Computed values

formula  space group  case  functional  result
Pd3Se2  #63  Cl_Se defect (8-fold site), substituted fraction x = 1/12  TM  DOS within ~0.4 eV of E_F 0.599 states/eV per atom
Y3IrCu2Al3  #189  -  OFR2  average volume per atom 18.9 Å^3/atom